First-principles data

| Compound | System | Functional | Remark | Ga 1s BE shift (initial state only) vs. mean Ga BE of the defect-free film [eV] | Initial-state ΔBE(Ga 1s) vs. the same atom without the defect [eV] |
|---|---|---|---|---|---|
| amorphous InGaZnO4 of low density (4.75 g/cm³) | Ga atom (bonded to 4 O; 3.61 Å from the defect) at interstitial H (charge -1; as H on metal; nearest metals In at 1.8 Å, Ga at 2.8 Å, In at 3.1 Å, In at 3.1 Å and Zn at 3.2 Å) | r²SCAN | not checked against measurements; a learned potential made the glass; usually not the lowest form at this charge; without the cell's charged background, about 0.2 eV higher per unit of positive charge; with the core hole its sign may differ | -0.21 | -0.05 |